Computed values

* gaseous AlF3(C2H4), name: (ethylene)trifluoroaluminium: ωB97M-V//ωB97X-D3(BJ) C 2p share of the extra electron's orbital in the rearranged anion 86 %, root-mean-square radius of the extra electron's orbital in the rearranged anion 1.6 Å
* gaseous MoO2Et, name: ethyldioxomolybdenum: ωB97M-V//ωB97X-D3(BJ) C 2p share of the extra electron's orbital in the rearranged anion 38 %, Mo 4d share of the extra electron's orbital in the rearranged anion 37 %, O 2p share of the extra electron's orbital in the rearranged anion 18 %, root-mean-square radius of the extra electron's orbital in the rearranged anion 1.7 Å
* gaseous AlF3(thf), name: trifluoro(tetrahydrofuran)aluminium: ωB97M-V//ωB97X-D3(BJ) C 2p share of the extra electron's orbital in the rearranged anion 84 %, O 2p share of the extra electron's orbital in the rearranged anion 8 %, H 1s share of the extra electron's orbital in the rearranged anion 6 %, root-mean-square radius of the extra electron's orbital in the rearranged anion 1.7 Å
* gaseous Pt(allyl)2, name: bis(allyl)platinum: ωB97M-V//ωB97X-D3(BJ) (remark: the ion is at best metastable) C 2p share of the extra electron's orbital in the rearranged anion 38 %, Pt 6s share of the extra electron's orbital in the rearranged anion 29 %, Pt 5d share of the extra electron's orbital in the rearranged anion 11 %, share of the extra electron's orbital in the rearranged anion that lies outside the free atoms' occupied shells 19 %, root-mean-square radius of the extra electron's orbital in the rearranged anion 2.5 Å